Crystal & Theory & Local spin moment on Co [μ_B] \\
\hline
Heusler Co$_2$TiGa & HSEsol & 1.53 \\